1. Li5AlO4 (pentalithium aluminate) (No. 59): r²SCAN E_hull 6 meV/atom, cohesive energy Ec 4.67 eV atom⁻¹, ρ_calc 2.27 g/cm3; vs measured: Li5AlO4 (phase not stated): density = 2.22 g/cm³